Simulation summary

Calculations on tetragonal CuO (P4<sub>2</sub>/mmc, #131) (-0.8% [100] uniaxial strain) with WC yield a D(E) averaged from about 0.2 eV below to about 0.2 eV above E<sub>F</sub> of 0.547 states/eV per atom, an average v<sub>F</sub> of 3.004 10⁵ m/s, an energy difference ΔE with respect to the unstrained lattice of 0.363 meV/atom and a uniaxial tensile stress (negative in compression) of -1.341 GPa.
With optB86b-vdW, we obtain for orthorhombic CuMo<sub>2</sub>Ni (Pmm2, #25) (in the unit cell of Mo<sub>2</sub>IrNi) a D(E) averaged from about 0.2 eV below to about 0.2 eV above E<sub>F</sub> of 0.854 states/eV per atom and an average v<sub>F</sub> of 3.036 10⁵ m/s.
Calculations on tetragonal IrO<sub>2</sub> (P4<sub>2</sub>/mnm, #136) (+2% [100] uniaxial strain) with rev-vdW-DF2 yield a D(E) averaged from about 0.2 eV below to about 0.2 eV above E<sub>F</sub> of 0.512 states/eV per atom, an energy difference ΔE with respect to the unstrained lattice of 1.078 meV/atom and a uniaxial tensile stress (negative in compression) of 1.692 GPa.
With rev-vdW-DF2, we obtain for rhombohedral CaS<sub>2</sub>Y (R-3m, #166) a D(E) averaged from about 0.2 eV below to about 0.2 eV above E<sub>F</sub> of 0.328 states/eV per atom and an average v<sub>F</sub> of 6.791 10⁵ m/s.
Calculations on cubic InPt<sub>2</sub>Zr (Fm-3m, #225) with LDA (VWN) yield a D(E) averaged from about 0.2 eV below to about 0.2 eV above E<sub>F</sub> of 0.593 states/eV per atom and an average v<sub>F</sub> of 5.869 10⁵ m/s.
Calculations on B2 InPd (-1% (111) biaxial strain) with TM yield a D(E) averaged from about 0.2 eV below to about 0.2 eV above E<sub>F</sub> of 0.320 states/eV per atom, an average v<sub>F</sub> of 10.68 10⁵ m/s, an energy difference ΔE with respect to the unstrained lattice of 2.535 meV/atom and an average in-plane normal stress (+ tensile, − compressive) of -2.631 GPa.
With rVV10, we obtain for trigonal S<sub>3</sub>SeTiV (P3m1, #156) a D(E) averaged from about 0.2 eV below to about 0.2 eV above E<sub>F</sub> of 0.356 states/eV per atom, a spin polarization near the Fermi level of 24.52 %, a modulus of rigidity (Hill average) of 26.44 GPa, a Young's modulus (Voigt–Reuss–Hill average) of 65.02 GPa, an elastic stiffness constant C<sub>11</sub> of 120.2 GPa and an elastic stiffness constant C<sub>12</sub> of 22.66 GPa.
With AM05, we obtain for orthorhombic N<sub>2</sub>NbV (Pmc2<sub>1</sub>, #26) a D(E) averaged from about 0.2 eV below to about 0.2 eV above E<sub>F</sub> of 0.170 states/eV per atom.
Calculations on orthorhombic AuTa<sub>3</sub> (Cmmm, #65) with vdW-DF-cx yield a D(E) averaged from about 0.2 eV below to about 0.2 eV above E<sub>F</sub> of 0.761 states/eV per atom and an average v<sub>F</sub> of 4.090 10⁵ m/s.
With HSE06, we obtain for Y2Ni2Al (Immm) (on the lattice of Er2Ni2Al) a D(E) averaged from about 0.2 eV below to about 0.2 eV above E<sub>F</sub> of 0.466 states/eV per atom.
Calculations on C11b AlCr<sub>2</sub> (+0.8% (110) biaxial strain) with PBEsol yield a D(E) averaged from about 0.2 eV below to about 0.2 eV above E<sub>F</sub> of 0.863 states/eV per atom, an average v<sub>F</sub> of 2.704 10⁵ m/s, an energy difference ΔE with respect to the unstrained lattice of 1.896 meV/atom and an average in-plane normal stress (+ tensile, − compressive) of 3.059 GPa.
With r²SCAN+rVV10, we obtain for trigonal IrNi<sub>3</sub>Rh<sub>5</sub> (P31m, #157) (in the unit cell of Co<sub>5</sub>IrNi<sub>3</sub>) a D(E) averaged from about 0.2 eV below to about 0.2 eV above E<sub>F</sub> of 1.202 states/eV per atom.
Calculations on orthorhombic Hf<sub>2</sub>PdSi<sub>2</sub> (Immm, #71) with r²SCAN+SOC yield a D(E) averaged from about 0.2 eV below to about 0.2 eV above E<sub>F</sub> of 0.493 states/eV per atom.
Calculations on orthorhombic CaO<sub>6</sub>Pb<sub>2</sub>Pt (Cmmm, #65) (under uniaxial strain of +4.5% in the [100] direction, other dimensions fixed) with WC (remark: doubtful: the average over energy may be far from the value at the Fermi level itself, and can even change the other way) yield a D(E) averaged from about 0.2 eV below to about 0.2 eV above E<sub>F</sub> of 0.304 states/eV per atom.
With HISS+SOC, we obtain for YInSc2Te2 (P4mm) (-0.8% biaxial strain in the (001) plane) a D(E) averaged from about 0.2 eV below to about 0.2 eV above E<sub>F</sub> of 0.631 states/eV per atom, an energy difference ΔE with respect to the unstrained lattice of 0.965 meV/atom and an average in-plane normal stress (+ tensile, − compressive) of -0.703 GPa.
With r2SCAN, we obtain for cubic AgAlIrZr (F-43m, #216) a D(E) averaged from about 0.2 eV below to about 0.2 eV above E<sub>F</sub> of 0.673 states/eV per atom and an average v<sub>F</sub> of 3.769 10⁵ m/s.